DFT results

* BeTlCl3 in C2/m, (110) surface, 20.4 Å film: HSE06 hybrid DFT surface energy 0.08 J/m²
* BaAuGa in P213: HISS density of states within about 0.4 eV of the Fermi level 0.286 states/eV per atom
* YZn6Zr in No. 187: HSE06 hybrid DFT calculated band gap 0.00 eV
* (100) Ga2Sc2Zr surface in No. 127, 11.4 Å film: HSE06 hybrid DFT density of states within about 0.2 eV of the Fermi level 0.842 states/eV per atom
* Bi2CuU in No. 129: HISS (remark: not the ground state) density of states within about 0.2 eV of the Fermi level 0.346 states/eV per atom, spin polarisation near the Fermi level 45.40 %, largest spin moment on one atom 2.157 μB
* Bi4Li4S3Se in No. 8: r2SCAN meta-GGA volume 25.5 Å³ per atom
* Hf3C2N in P-3m1, (10-10) surface, 11.2 Å film: vdW-DF3-opt2 density of states within about 0.2 eV of the Fermi level 0.367 states/eV per atom
* Na2CaPbCl6 in R3, Se substituting for Cl (site 2 of 2), 1 in 18: SevenNet-0+D3(BJ) (machine-learned potential) substitution energy 2.69 eV
* Ge7Si9 in Cm: r2SCAN meta-GGA lattice constant a 12.98 Å, lattice constant b 3.917 Å, lattice constant c 13.55 Å, β of the conventional cell 100.1 °
* (0001) Al6Ni surface in No. 148, 11.2 Å film: HSE06 hybrid DFT work function 3.93 eV
* (100) CaCr2O8Sr surface in No. 119, 7.4 Å film: SG4 ionization energy 7.14 eV
* LaPd6Zr in No. 123: r2SCAN meta-GGA lattice constant a 4.097 Å, lattice constant c 8.207 Å
* (101) Br4Cl2PdRb2 surface in No. 139, 11.8 Å film: DFT (PBEsol) ionization energy 6.04 eV
* NiPd2Te4 in No. 12: HSE06 hybrid DFT density of states within about 0.2 eV of the Fermi level 0.421 states/eV per atom
* Ni2PdSe2 in No. 12, neutral Pd vacancy defect (VPd) (site 1 of 3), 40-atom cell: r2SCAN meta-GGA density of states within about 0.4 eV of the Fermi level 0.753 states/eV per atom
* Ti5Rh4Pd in P4/mmm, Sc substituting for Ti (site 1 of 3), 1 in 20: r2SCAN+D3(BJ) density of states within about 0.4 eV of the Fermi level 1.058 states/eV per atom
* K2NiTe2 in No. 12: r2SCAN meta-GGA density 4.160 g/cm³, mean distance to the nearest neighbour 2.935 Å, mean distance from Ni to its 4 nearest neighbours 2.542 Å
* BiIn4Sb3 in No. 107: OFR2 density of states within about 0.4 eV of the Fermi level 0.353 states/eV per atom, energy of mixing from InBi and InSb in the P4/nmm structure 1.311 meV/atom
* Sc2Pd3Al in P-3m1, (10-10) surface, 7.8 Å film: HSE06 hybrid DFT (remark: doubtful: it includes the strain energy of another functional's geometry) surface energy 1.48 J/m²
* Pt3Ag2 in R-3m, (10-11) surface, 9.6 Å film: DFT (PBEsol) work function 5.15 eV
* Sb11Sn in No. 156, Bi-for-Sn substitution (BiSn), 1 in 4: DFT (PBEsol) substitution energy 0.00 eV
* CuFePd8Pt in No. 8: MACE-MPA-0 (machine-learned potential) bulk modulus 167 GPa
* CdCu2S4Sn in No. 5: r2SCAN0 calculated band gap 2.11 eV; vs observed: CdCu2S4Sn (tetragonal, I-42m): band gap 1.39 eV
* (100) AlAu surface in No. 62, 9.3 Å film: DFT (PBEsol) (remark: doubtful) density of states within about 0.2 eV of the Fermi level 0.443 states/eV per atom
* MnMoVW in No. 216, neutral Mo vacancy defect (Va(Mo)), 32-atom cell: DFT (PBEsol) (remark: doubtful) net spin moment of the cell 0.226 μB, largest spin moment on one atom 0.119 μB
* CV3 in No. 59, neutral C vacancy defect (Va(C)), 32-atom cell, C-rich: HSE06 hybrid DFT (remark: doubtful: it includes the strain energy of another functional's geometry) formation energy 2.52 eV
* Cd3S3Te4Zn4 in No. 160, Bi-for-Te substitution (BiTe) (next to 1 Cd and 3 Zn), 1 in 12: WC calculated gap between filled and empty levels 0.000 eV
* (100) Pt2SnSr2 surface in No. 15, 9.8 Å film: mBEEF (remark: doubtful: it includes the strain energy of another functional's geometry) surface energy 0.74 J/m²
* CeS2 in No. 225: HSE12s calculated band gap 1.77 eV
* Al3RuSn2Y3 in No. 189: HSE03 calculated band gap 0.00 eV
* AlAuCa in No. 62: r2SCAN+SOC density of states within about 0.4 eV of the Fermi level 0.408 states/eV per atom
* HfSe3 in No. 11, Ni-for-Se substitution (NiSe) (site 1 of 3), 1 in 24: rVV10 substitution energy 0.94 eV